Calculated properties

Crystal	Case	Method	Remark	Result
interface of In0.125Ga0.875As0.1875Sb0.8125 with GaSb on a (110) GaSb substrate	-	HSE06 + spin-orbit coupling	-	conduction-band offset (GaSb minus In0.125Ga0.875As0.1875Sb0.8125) 0.324 eV; valence-band offset (In0.125Ga0.875As0.1875Sb0.8125 minus GaSb) -0.062 eV; calculated energy gap of In0.125Ga0.875As0.1875Sb0.8125 0.331 eV; calculated energy gap of GaSb 0.593 eV
N in place of P at the interface of In0.5Al0.5P on In0.5Ga0.5P(001)	1.55×10¹⁴ per cm²	HSE06	-	substitutional impurity energy on the phosphorus site in the bulk region of In0.5Ga0.5P, referenced to the principal interface site 0.60 eV; site energy when replacing phosphorus in the second atomic layer of In0.5Al0.5P, with the main interface site taken as zero 0.00 eV; substitutional impurity energy on the phosphorus site in the bulk region of In0.5Al0.5P, referenced to the principal interface site 0.00 eV
CdSnP2(100) (I-42d) on a FeP2(101) (Pnnm) substrate	-	r²SCAN+rVV10	-	work of separation 1.76 J/m²; shortest distance across the interface 2.13 Å; interface dipole potential -0.05 eV
Sn–a-Al2O3 interface	-	r²SCAN with HSE06 band edges	a learned potential made the glass; doubtful	p-SBH 4.128 eV
GaN/Al0.375Ga0.625N on GaN(10−10)	-	HSE06 + spin-orbit coupling	-	conduction-band offset (Al0.375Ga0.625N minus GaN) 0.364 eV; calculated energy gap of GaN 3.222 eV; calculated energy gap of Al0.375Ga0.625N 3.818 eV
Y2MoO6(100) (C2/c)/BN(110) (F-43m) interface	-	r²SCAN+rVV10 with HSE06 band edges	-	valence-band offset (Y2MoO6 minus BN) -1.40 eV; conduction-band offset (Y2MoO6 minus BN) -3.87 eV
LaB6(111) (Pm-3m) on a Na3NpO6H2(010) (Fdd2) substrate	-	r²SCAN+rVV10	this method failed a lab check: work of separation	work of separation 1.51 J/m²
Cu(100) (Fm-3m) on a MoTe2(0001) (P63/mmc) substrate	-	r²SCAN+rVV10	-	shortest distance across the interface 2.61 Å; interface dipole potential 0.32 eV
SrZrO3(110) (Pm-3m)/TaRuSb(110) (F-43m) interface	-	r²SCAN+rVV10 with HSE06 band edges	-	valence-band offset (SrZrO3 minus TaRuSb) -3.65 eV; conduction-band offset (SrZrO3 minus TaRuSb) -0.05 eV
monolayer MoTe2 on Ni(110)	-	r²SCAN+rVV10	-	Wad (unrelaxed) 1.543 J/m²; interlayer spacing at the contact 2.125 Å; contact work function 4.389 eV; vacuum level shift on adding the 2D layer -0.051 eV
crystalline Ta3HfC4–a-HfO2 interface	-	r2SCAN	a learned potential made the glass; this method failed its lab check	WF_eff 3.836 eV
diamond(111) covered by Ta2C	-	r²SCAN with HSE06 band edges	this method failed its lab check	n-SBH 4.65 eV; p-SBH 0.64 eV
single-layer WSi2N4 contacted by Rh(100)	-	r²SCAN+rVV10 with HSE06 band edges	this method failed a lab check: a barrier's change between two contacts, against spectra	n-SBH 1.033 eV; p-SBH 1.661 eV
monolayer HfSSe stacked on monolayer HfS2	-	r²SCAN+rVV10	-	interlayer binding energy 13.85 meV/Å²; d_int 3.364 Å; interface dipole energy -0.004 eV
Pb(111)/HfO2(110) (polar orthorhombic hafnia structure) interface	-	r²SCAN+rVV10 with HSE06 band edges	-	n-SBH 2.62 eV
InGaAs2(110) covered by Sb	-	r2SCAN	-	specific interface energy γi 0.59 J/m²